r2SCAN gives Zr4SrCN4(0001) in R-3m, no. 166 (remark: on (0001), N next to Sr, H to N) an energy of NH3's fragments side by side in r2SCAN of -1.21 eV. r2SCAN predicts that La5NSe4(10-1) in C2/m, no. 12 (remark: on (10−1), N next to La, H to N) has an energy of NH3's fragments side by side in r2SCAN of -1.26 eV.